DFT results

We ran DFT-LDA on Ge3C5 [Cm] and found that its cell volume per atom is 10.3 Å3/atom.
We ran optB88-vdW on Y3Ir2In4 [P-6, no. 174] and found that its E_form is -0.66 eV/atom.
We ran HSE06 hybrid DFT on RhSn2 [Fm-3m] and found that its computed band gap Eg is 0.00 eV. In the lab, RhSn2 (C16, I4/mcm) shows a band gap of 0 eV (a metal, no gap).
When a (11-20) slab of barium hexafluorotitanate [R-3m, no. 166] (11.1 Å thick layer) is calculated with HSE06 hybrid DFT, the computed lowest direct band-gap energy E_dir is 6.638 eV.